Q: What does binary-encounter-Bethe (BEB) theory on G0W0 levels//ωB97X-D3(BJ) give for gaseous InMe(NHMe) (name: methyl(methylamido)indium) (remark: not checked against measurements)?
A: The total ionisation cross section σ_ion for 8 eV electrons is 0.0941 Å², the total ionisation cross section σ_ion for 10 eV electrons is 0.734 Å², the total ionisation cross section σ_ion for 12 eV electrons is 1.57 Å², the total ionisation cross section σ_ion for 15 eV electrons is 3.08 Å², the total ionisation cross section σ_ion for 20 eV electrons is 6.07 Å² and the total ionisation cross section σ_ion for 30 eV electrons is 10.2 Å².

Task: estimate the binary-encounter-Bethe (BEB) theory on G0W0 levels//ωB97X-D3(BJ) result for gaseous YH(NEtMe)2 (name: bis(ethylmethylamido)hydridoyttrium) (remark: not checked against measurements).
Answer: total ionisation cross section σ_ion for 8 eV electrons 0.0262 Å², total ionisation cross section σ_ion for 10 eV electrons 1.12 Å², total ionisation cross section σ_ion for 12 eV electrons 2.72 Å², total ionisation cross section σ_ion for 15 eV electrons 5.93 Å², total ionisation cross section σ_ion for 20 eV electrons 12.4 Å² and total ionisation cross section σ_ion for 30 eV electrons 21.2 Å²

Task: estimate the binary-encounter-Bethe (BEB) theory on G0W0 levels//ωB97X-D3(BJ) result for gaseous Ta(OH) (name: hydroxotantalum) (remark: not checked against measurements).
Answer: total ionisation cross section σ_ion for 8 eV electrons 0.774 Å², total ionisation cross section σ_ion for 10 eV electrons 2.24 Å², total ionisation cross section σ_ion for 12 eV electrons 3.45 Å², total ionisation cross section σ_ion for 15 eV electrons 4.92 Å², total ionisation cross section σ_ion for 20 eV electrons 6.73 Å² and total ionisation cross section σ_ion for 30 eV electrons 8.55 Å²

Q: What does binary-encounter-Bethe (BEB) theory on G0W0 levels//ωB97X-D3(BJ) give for gaseous Si(OH) (name: hydroxosilicon) (remark: not checked against measurements)?
A: The total ionisation cross section σ_ion for 8 eV electrons is 0.205 Å², the total ionisation cross section σ_ion for 10 eV electrons is 0.649 Å², the total ionisation cross section σ_ion for 12 eV electrons is 1.06 Å², the total ionisation cross section σ_ion for 15 eV electrons is 1.85 Å², the total ionisation cross section σ_ion for 20 eV electrons is 3.11 Å² and the total ionisation cross section σ_ion for 30 eV electrons is 4.67 Å².

Task: estimate the binary-encounter-Bethe (BEB) theory on G0W0 levels//ωB97X-D3(BJ) result for gaseous CH2NMe2 (name: dimethylaminomethyl radical) (remark: not checked against measurements).
Answer: total ionisation cross section σ_ion for 8 eV electrons 0.255 Å², total ionisation cross section σ_ion for 10 eV electrons 0.573 Å², total ionisation cross section σ_ion for 12 eV electrons 0.990 Å², total ionisation cross section σ_ion for 15 eV electrons 1.88 Å², total ionisation cross section σ_ion for 20 eV electrons 4.24 Å² and total ionisation cross section σ_ion for 30 eV electrons 7.88 Å²

Q: What does binary-encounter-Bethe (BEB) theory on G0W0 levels//ωB97X-D3(BJ) give for gaseous BCl2(NMe3) (name: dichloro(trimethylamine)boron) (remark: not checked against measurements)?
A: The total ionisation cross section σ_ion for 8 eV electrons is 0.300 Å², the total ionisation cross section σ_ion for 10 eV electrons is 0.678 Å², the total ionisation cross section σ_ion for 12 eV electrons is 1.44 Å², the total ionisation cross section σ_ion for 15 eV electrons is 3.59 Å², the total ionisation cross section σ_ion for 20 eV electrons is 8.14 Å² and the total ionisation cross section σ_ion for 30 eV electrons is 14.7 Å².

Task: estimate the binary-encounter-Bethe (BEB) theory on Hartree-Fock orbitals with an ωB97M-V threshold result for gaseous Ru(EtCp)2 (name: bis(ethylcyclopentadienyl)ruthenium) (remark: not checked against measurements).
Answer: total ionisation cross section σ_ion for 8 eV electrons 0.354 Å², total ionisation cross section σ_ion for 10 eV electrons 1.73 Å² and total ionisation cross section σ_ion for 12 eV electrons 3.77 Å²

Task: estimate the binary-encounter-Bethe (BEB) theory on G0W0 levels//ωB97X-D3(BJ) result for gaseous Sb(SiMe3)2 (name: bis(trimethylsilyl)antimony) (remark: not checked against measurements).
Answer: total ionisation cross section σ_ion for 8 eV electrons 0.0575 Å², total ionisation cross section σ_ion for 10 eV electrons 1.32 Å², total ionisation cross section σ_ion for 12 eV electrons 3.23 Å², total ionisation cross section σ_ion for 15 eV electrons 7.07 Å², total ionisation cross section σ_ion for 20 eV electrons 15.1 Å² and total ionisation cross section σ_ion for 30 eV electrons 25.3 Å²